Calculated properties

Crystal & Case & Functional & Remark & a$_{iso}$ (27Al, atom with the most spin, q = +1) [MHz] \\
\hline
O vacancy near the interface of amorphous Al$_2$O$_3$ on single-layer MoS$_2$ & within a-Al$_2$O$_3$, 2.8 Å beyond interface 2, first shell of 3 Al & HSE06+D3(BJ) & one site in one model; this method missed its lab check & 1104.9 \\